Calculated properties

[PBE] monoclinic AlN3ScY (C2/c, monoclinic): hole effective mass mh* harmonically averaged over directions = 0.403 m_e, arithmetic mean of the Voigt and Reuss shear moduli = 100.0 GPa, VRH Young's modulus = 253.2 GPa, largest normal-mode wavenumber at the simulation cell's Brillouin-zone center = 653.5 cm^-1
[r2SCAN+rVV10] trigonal HfSSe3Sn (P3m1, trigonal), Te-for-S substitution (Te_S), site fraction 1/4 (remark: doubtful: it includes the strain energy of another functional's geometry): substitutional energy = 0.78 eV
[MACE-MPA-0 (machine-learned potential)] AlInGa2O6 (P-3m1) (remark: doubtful: the cell and its end members may not have kept one structure): energy of mixing ΔE_mix (reference states: InGaO3 and AlGaO3, both in space group P63/mmc) = 32.97 meV atom⁻¹
[r²SCAN] tetragonal ordered YAl2.5In0.5 (I4/mmm, tetragonal): calculated band gap Eg = 0.00 eV
[GFN1-xTB (tight binding)] monoclinic CGe3Si2 (Cm, monoclinic): DOS near EF (about ±0.4 eV) = 0.118 states/eV per atom
[SevenNet-l3i5 (machine-learned potential)] cubic perovskite BiKO3 (Pm-3m, cubic): largest normal-mode wavenumber at the simulation cell's Brillouin-zone center = 596.7 cm^-1
[PBE] trigonal CMoTi (11-20) (P3m1, trigonal), 4.5 Å thin film (remark: doubtful: it includes the strain energy of another functional's geometry): E_surf = 3.00 J m-2
[HSE06@PBE] monoclinic SSeSn (Pm, monoclinic), 2D sheet, number of layers: 2 (remark: doubtful): E_vac − E_VBM = 6.37 eV
[HSE06@PBE] orthorhombic Cd2MgS3 (Imm2, orthorhombic): calculated band gap Eg = 2.66 eV
[PBEsol] LuS, (001) slab, ≈11-Å-thick layer: lattice parameter a = 3.753 Å, mean NN distance = 2.619 Å, thickness d from the bottommost to the topmost atom = 8.391 Å
[PBEsol] HgZnTe2 (R3m), (11-20) surface, 8.9 Å film: mean NN distance = 2.640 Å, z_max − z_min of the slab's atomic positions = 7.498 Å, minimum interatomic distance = 2.582 Å
[PBEsol] hexagonal AlGaSr (P-6m2, hexagonal), neutral Sr vacancy (V_Sr), simulation box of 24 atoms: DOS near EF (about ±0.4 eV) = 0.571 states/eV per atom
[PBEsol] rhombohedral CGeSi2 (11-20) (R3m, rhombohedral), 5.0 Å thin film: vacuum work function = 4.89 eV
[PBE] triclinic Hf2S5Se3Sn2 (P1, triclinic), P-for-S substitution (P_S) (site 1 of 5), site fraction 1/10: calculated largest eigenvalue gap in the neighborhood of the Fermi level = 0.408 eV, calculated occupied-unoccupied gap = 0.000 eV
[r²SCAN] tetragonal GaMnNi2 (100) (I4/mmm, tetragonal), 7.5 Å thin film (remark: doubtful: it includes the strain energy of another functional's geometry): E_surf = 1.96 J m-2
[MACE-MPA-0 (machine-learned potential)] cubic CaGeHfO6Sr (F-43m, cubic): formation enthalpy = -2.95 eV atom⁻¹